## berlinite AlPO4 [P3121], window: 150 550
HSE06 results
HSE06 Raman efficiency of the most intense line between 150 and 550 cm⁻¹: 15.9 10⁻⁹ per cm and steradian
HSE06 differential Raman cross section per unit volume summed over all non-LO lines between 150 and 550 cm⁻¹: 44.3 10⁻⁹ per cm and steradian
integrated intensity of the strongest Raman peak between 150 and 550 cm⁻¹ relative to the whole spectrum (HSE06): 25 %
ω$_{max}$(Γ) in HSE06 without LO-TO splitting: 1252 cm-1